Calculated properties

formula & case & method & remark & result \\
\hline
gaseous LaOF & name: fluorooxolanthanum & binary-encounter-Bethe (BEB) theory on G0W0 levels//ωB97X-D3(BJ) & not checked against measurements & ionization rate constant Kiz for Maxwellian electrons at Te = 2 eV 4.9e-16 m³/s; ionization rate constant Kiz for Maxwellian electrons at Te = 3 eV 3.1e-15 m³/s; ionization rate constant Kiz for Maxwellian electrons at Te = 5 eV 1.6e-14 m³/s; ionization rate constant Kiz for Maxwellian electrons at Te = 10 eV 7.1e-14 m³/s \\
reaction MoO2Br2* + Al* → MoO2Br* + AlBr* on Mo(110) precovered with 14.3 Al per nm² & 1.12 nm² cell & optB88-vdW//rev-vdW-DF2 & the same calculation in rev-vdW-DF2 missed its lab check on clean surfaces' barriers & difference in gas-referenced transition-state energy between the covered and clean surfaces (covered − clean) 1.54 eV \\